First-principles data

Q: What does PET-OMAD-S (machine-learned potential) give for Mg4Pt3AuGa2 [C2] (+3% biaxial strain in the (001) plane)?
A: The lowest optical phonon frequency at Γ (imaginary shown as negative) is 51.43 cm⁻¹.

Q: What does HISS give for tin carbide (Sn$_{7}$C) [Amm2]?
A: The volume per atom is 29 Å^3/atom.

Task: estimate the MACE-MPA-0 (machine-learned potential) result for Ba3O2Se [P-3m1].
Answer: lowest optical phonon frequency at Γ (imaginary shown as negative) 31.19 cm⁻¹

Q: What does r2SCAN+D3(BJ) give for radium gold indium oxide (Ra$_{2}$AuInO$_{4}$) [P4/mmm] (biaxially strained by +1.5% in the (110) plane, cell otherwise fixed)?
A: The calculated bandgap is 1.7 eV.

In experiments on unstrained LiH (Fm-3m), the static permittivity is 12.9 (298 K, lithium-7 isotope).
Q: What does r²SCAN give for lithium hydride (LiH) [R3m] (biaxially strained by -4.5% in the (0001) plane, cell otherwise fixed)?
A: The static relative permittivity is 11.

Task: estimate the r2SCAN+D3(BJ) result for CuAlGaS3Br [Cm].
Answer: ε$_{∞}$ (isotropic average) 5.378 and zero-frequency electronic refractive index (directional average) 2.319

Task: estimate the r²SCAN result for magnesium zinc oxide (MgZnO$_{2}$) [R3m] (-3% [11$\bar{2}$0] uniaxial strain).
Answer: energy relative to the unstrained structure 4.639 meV atom⁻¹ and tension-positive uniaxial stress -4.210 GPa

Task: estimate the SCAN+rVV10 result for inverse Heusler Fe2CoSi [F-43m] (+0.75% biaxial strain in the (001) plane).
Answer: calculated bandgap 0.0 eV

Task: estimate the r2SCAN+D3(BJ) result for VF5 [Cc] (at 1.5 GPa).
Answer: c lattice constant 7.506 angstrom, ρ$_{calc}$ 3.181 g cm⁻³, mean nearest-neighbour distance 1.719 angstrom and distance from fluorine to the furthest atom in its first coordination sphere 1.733 angstrom

Task: estimate the HSE06 result for Sc$_{2}$Cu$_{2}$S$_{2}$TeSe [Cm].
Answer: heat of formation -1.3 eV/atom

When Ag0.5Au0.5 (alloy, Fm-3m) is measured, the formation enthalpy is -0.95 kcal/mol (solid solution).
Task: estimate the GGA-PBEsol result for AuAg [P-3m1].
Answer: heat of formation 0.0 eV/atom

Q: What does r²SCAN give for In$_{4}$Al$_{2}$PAs$_{5}$ [P3m1]?
A: The heat of formation is -0.4 eV/atom.

Task: estimate the r2SCAN+D3(BJ) result for Cs$_{2}$AuBi intermetallic [Cmcm] (remark: doubtful).
Answer: static relative permittivity 12

Task: estimate the HISS result for RuPtO4 [Cmmm] (+2.4% biaxial strain in the (001) plane).
Answer: energy relative to the unstrained structure 17.98 meV atom⁻¹ and mean biaxial stress (tension positive) 11.27 GPa

Q: What does optB86b-vdW give for Ge$_{2}$As$_{2}$O [Cmc2$_{1}$]?
A: The heat of formation is -0.4 eV/atom.

Task: estimate the WC result for Tl$_{2}$In$_{3}$Br$_{3}$I$_{2}$ [C2/m] (remark: doubtful: it includes the strain energy of another functional's geometry).
Answer: heat of formation -0.7 eV/atom

Task: estimate the PET-OMAD-S (machine-learned potential) result for GaBP2 [P3m1] (remark: without LO-TO splitting).
Answer: ω$_{max}$(Γ) 697 cm⁻¹

Task: estimate the WC result for Al$_{4}$S$_{2}$TeSe$_{3}$ [P1] (remark: doubtful: it includes the strain energy of another functional's geometry).
Answer: mixing energy relative to Al$_{2}$SSe$_{2}$ and Al$_{2}$STe$_{2}$ in the Imm2 structure 9.330 meV atom⁻¹

Q: What does N12 give for La2AsS [P4/mmm] (remark: without LO-TO splitting)?
A: The ω$_{max}$(Γ) is 222 cm⁻¹.

Task: estimate the GFN1-xTB (tight binding) result for Si6Ge5C [P31m].
Answer: volume per atom 21 Å^3/atom

Task: estimate the GGA-PBEsol result for calcium aluminum cobalt oxide (Ca$_{4}$AlCo$_{3}$O$_{10}$) [Cm].
Answer: calculated bandgap 0.0 eV

Task: estimate the PET-OMat-S (machine-learned potential) result for gold bismuth sulfide (AuBiS$_{2}$) [R$\bar{3}$m].
Answer: volume per atom 30 Å^3/atom

Task: estimate the r²SCAN result for TaWAl intermetallic [Fmm2].
Answer: ρ(300 K) 28 μΩ·cm

Q: What does GGA-PBEsol give for CsNbOBrCl$_{3}$ [P1]?
A: The bulk modulus is 8 GPa.